Calculations on polar orthorhombic (Pca21) ZrO₂ with Sr on 6.25% of the cation sites and Ta on 12.5% of the cation sites (stress-free, one quasi-random Zr26Ta4Sr2O64 cell, uniform polarization reversal with the polar and spacer layers swapping roles) with PBEsol (remark: not checked against measurements) yield a total energy change on polarization reversal with the dopant configuration frozen of 4.4 meV per formula unit and a spontaneous polarisation along c, taken as half the switched charge of 49.9 μC/cm².
With ωB97X-D3(BJ), we obtain for the reactant complex of the gas-phase insertion SiH(CH3)3 + GeH2 → CH3Si(CH3)2GeH3 (singlet) an entropy change from the isolated reactants at 298 K and 1 bar of -130.1 J/(mol K) and a net Hirshfeld charge on the first reactant moiety of 0.16 e.
Calculations on the reaction cyclo[CH₂CHCHCH₂CHCHCHCH]* → cyclo[CCH₂CHCHCHCHCH₂CH]* + H* on Al/Cu-terminated θ-CuAl₂(101) with RPBE//rev-vdW-DF2 (remark: the surface itself rearranges; the reactant is unbound in this method, so this means little) yield an activation energy from the adsorbed reactant of 1.30 eV.
Calculations on the transition state of the gas-phase abstraction Cu(P(CH3)3)(acac) + Cl → Cu(P(CH2)(CH3)2)(acac) + HCl (doublet path; acac: acetylacetonate) with ωB97X-D3(BJ) yield an imag. freq. (abs. value) of 1002 cm⁻¹, a net Hirshfeld charge on the first reactant moiety of 0.28 e and a fragment spin population of reactant 1 of 0.75.
Calculations on near-interface oxygen vacancy in a-Y₂O₃/a-SiO₂ (0.7 Å into the amorphous Y2O3 from interface 1, total charge 0, reaction: the O vacancy + H2 → 2 H on its cations) with HISS (remark: one path at one site in one model; the H2 is bound to the site; not checked against measurements) yield a relative energy of the initial state (zero: separated neutral site and H₂ gas molecule) of 0.89 eV, a transition-state energy relative to the isolated neutral site and gas-phase H₂ of 0.99 eV and a final-state energy on the reaction path, measured from the unreacted neutral site and isolated H₂ of -0.51 eV.
Calculations on the dissociation of adsorbed N₂H₄ into 2 adsorbed NH₂ on Mo(110) with 2.9 preadsorbed (CH₃)₃CN per nm² (1.75 nm² cell) with optB88-vdW//rev-vdW-DF2 (remark: the same calculation in rev-vdW-DF2 missed its lab check on clean surfaces' barriers; the clean surface's cell may differ in width) yield a change in transition-state energy from the clean surface, with both energies relative to the gas of 0.61 eV.
Calculations on H₂(ads) → 2 H(ads) on Al-terminated Al₃Ta(110), Ta precoverage 15.8 nm⁻² (1.4 nm² cell) with RPBE//rev-vdW-DF2 yield a reverse activation energy relative to the separately adsorbed products of 1.93 eV and a saddle-point energy with respect to the gaseous reactant of -0.17 eV.
Calculations on Zn on Au's site at the coherent twin boundary on (111) in cubic gold (Au) (No. 225) (relative to its site in the bulk) with r2SCAN (VASP) (remark: not checked against measurements) yield a segregation energy in a hexagonally stacked layer 0.0 Å from the fault centre of -0.010 eV, a site energy ΔE in a cubic (ABC) stacking environment, 2.4 Å from the central plane of the planar defect of -0.004 eV and a site energy ΔE in a cubic (ABC) stacking environment, 4.8 Å from the central plane of the planar defect of -0.004 eV.
With HSE06 on r2SCAN+rVV10 geometries, we obtain for (Ca, Ti)-codoped w-AlN with Ca on 16.7% and Ti on 16.7% of cation sites ((0001) film at -2% biaxial strain, one quasi-random Al32Ca8Ti8N48 cell, lowest unconstrained path found for polarization reversal in 48 formula units) a calculated bandgap (at the transition state) of 2.71 eV.
With r2SCAN, we obtain for AlP (F-43m) with Si on 1.56% of the Al sites (3.8×10²⁰ cm⁻³) (periodic array of neutral dopants, at the undoped r2SCAN lattice) (remark: not checked against measurements) a SOC correction to E_F − E_C in a rigid-band model of the pristine host at equal electron density of 0.000 eV.
With ωB97M-V/SMD//B3LYP-D4 with 12 explicit outer waters and a learned potential's vibrations, we obtain for the aqueous conversion of [Pb(C3H4N2)2(H2O)2]²⁺ (seesaw, singlet, ligand bound by 2 ring N, protonated at ring N ×2) to [Pb(C3H4N2)2(H2O)3]²⁺ (square pyramidal, singlet, ligand bound by 2 ring N, protonated at ring N ×2) (balanced by liquid water; ligand, in any protonation state: imidazole) (remark: not checked against measurements; unsure by about 10 kJ/mol) a standard Gibbs free energy change at 25 °C of 0.0 kJ/mol.
With r2SCAN+rVV10, we obtain for an isolated slab with 6 metal-atom layers built from bulk ferroelectric Pca21 HfO₂ in the (111) orientation (polar axis c, with 1 × (OH⁻ added on the positive face and H⁺ added on the negative face), doped with 2 La for Hf and 1 O vacancy per 45 Å² cell, dopants in the middle layers) (remark: not checked against measurements; sensitive to the arrangement of H; its sign can depend on which middle layer the dopants took) a change in E_vac(positive polar face) − E_vac(negative polar face) due to doping of -0.02 eV.
With ωB97M-V//ωB97X-D3(BJ), we obtain for the product complex of the gas-phase ligand exchange VCl4 + Al(N(CH3)2)3 → V(N(CH3)2)Cl3 + Al(N(CH3)2)2Cl (doublet) (remark: not checked against measurements) an enthalpy minus the summed enthalpies of the isolated reactants, all at 298 K of -254.9 kJ/mol.
Calculations on a Ga atom (bonded to 5 O; 2.47 Å from the defect) at interstitial H (charge +1; as a hydroxyl; nearest metals Ga at 2.3 Å, Ga at 2.5 Å, Ga at 2.6 Å, In at 2.8 Å and In at 2.9 Å) in In-Ga-O in the amorphous phase (In:Ga at. ratio 1:2) with LAK on r2SCAN geometries (remark: such values missed their lab check; a learned potential made the glass) yield a NQCC C_Q for Ga-71 of -15.7 MHz.
Calculations on the A step (close-packed, with a square microfacet) on the (111) surface of cubic cobalt (Co) (No. 225) (unreconstructed, one layer high, from the vicinal (335) surface with terraces 7.8 Å wide) with PBEsol (remark: the same calculation in r2SCAN+rVV10 missed its lab check) yield a formation energy per step-edge period of 528 meV and a formation energy per unit length of step edge of 215.9 meV/Å.
Calculations on Zr migration by the vacancy mechanism in Ni3Si (Pm-3m) (on Ni's site, paired with a vacancy of Ni, rich limits set by the pure elements or spontaneous vacancies, ignoring other compounds) with PBEsol on r2SCAN geometries (remark: the same calculation in r2SCAN missed its lab check; diffusion in real samples may be far faster) yield a diffusion activation energy at the equilibrium vacancy concentration under Ni-rich conditions of 2.37 eV and a diffusion activation energy at the equilibrium vacancy concentration under Si-rich conditions of 1.66 eV.
Calculations on one impact of a neutral 5 eV F atom on (100)-oriented Si slab with a 2×1 reconstruction and every dimer atom singly terminated by F (incident along the normal, aimed at a point 0.1 Å from the highest Si atom, on a line that passes 0.59 Å from F 1.5 Å above the top and 0.10 Å from Si at the top, slab at 0 K, depths below the host's highest atom, negative above it) with r2SCAN molecular dynamics (remark: the total energy wasn't well conserved; one trajectory, not a mean) yield a kinetic energy carried by the projectile 459.1 fs into the trajectory of 0.09 eV.
Calculations on the reactant complex of the gas-phase protolysis Ir(CH2CHCHCH2)Cp + HCOOH → Ir(CH2CHCHCH2)(HCOO) + CpH (singlet) with ωB97X-D3(BJ) yield a H–C separation for the bond created by the reaction of 2.66 Å and a Mayer bond order for the hydrogen–carbon bond established in the course of the reaction of 0.03.
Calculations on an ordered monolayer of the thiol C6H6S (R-SH → RS* + H*, R = phenyl, H* on a surface anion) on bare AlN(10-10) with optB88-vdW on rev-vdW-DF2 geometries (remark: not checked against measurements; a small difference, which magnifies errors) yield a reaction energy per additional molecule as coverage goes from 2.59 to 3.24 nm⁻² (negative if favourable) of -3.0 eV and a reaction energy per additional molecule as coverage goes from 3.24 to 4.32 nm⁻² (negative if favourable) of -3.0 eV.
Calculations on the reaction S(g) → S(surface) on S-covered Ge(100) at 0.8 S atoms/nm², starting from the clean p(2×2) buckled-dimer surface (1.28 nm² cell) with RPBE//r2SCAN+rVV10 (remark: r2SCAN+rVV10 missed its lab check on metals) yield an average ΔE of reaction over the coverage range from zero to the present coverage of -3.43 eV.
Calculations on a free-standing (100) film of 6 cation layers cut from polar orthorhombic (Pca21) ZrO2 (polar axis c, 1×2 cell, bare, doped with 2 Sc for Zr and 1 O vacancy per 51 Å² cell, dopants in the middle layers) with one-shot HSE06 on r2SCAN+rVV10 orbitals and geometries (remark: not checked against measurements; the k-mesh can miss a band edge) yield an ionisation energy I measured to the upper of the slab's two vacuum levels of 8.36 eV, an E_vac − E_VBM at the surface with the lower E_vac of 8.15 eV, an electron affinity E_ea of the termination with the higher vacuum energy of 3.31 eV, an electron affinity relative to the lower of the film's two vacuum levels of 3.11 eV and a calculated bandgap (counting any surface states) of 5.05 eV.
Calculations on an O atom (bonded to C, and to Cu of the surface; accepting an H bond from O) of intact adsorbed acetylacetone (enol) on bare Cu2O(111) (coverage 0.81 per nm²) with r2SCAN on r2SCAN+rVV10 geometries (remark: another termination may be more stable; the surface is metastable, as it has a lower form; includes a rearrangement of the slab) yield a net Bader charge of the oxygen atom in the ground state of -1.20 e.
Calculations on Si at the Al position next to Mg at the Al position in theta-aluminum oxide (charge -1, spin 1/2, on the Al site with 4 O at a mean 1.77 Å and the Al site with 6 O at a mean 1.93 Å, about C1 symmetry, nucleus: O with 1 Si at 1.77 Å and 3 Al at 1.96 to 2.03 Å, 1.77 Å from the atom with the most spin) with PBEsol on HSE06 geometries (remark: this charge is never the stable one) yield a Fermi contact hyperfine coupling a_iso of ¹⁷O of -117 MHz, an axial component of the ¹⁷O hyperfine tensor, (A∥ − A_iso)/2 of -8.84 MHz, an oxygen-17 quadrupole coupling constant (QCC) of -2.71 MHz and a Voronoi spin population of the atom of 0.074 electrons.
With BEEF-vdW on rev-vdW-DF2 geometries, we obtain for an ordered monolayer of the phosphonic acid C18H39O3P (R-PO(OH)2 → RPO3H* + ½ H2, R = octadecyl) on pristine Ni(111) (remark: this kind of calculation missed its lab check) a most favourable monolayer density in terms of energy per molecule (of 3.21, 3.85 and 4.81) of 3.21 molecules/nm².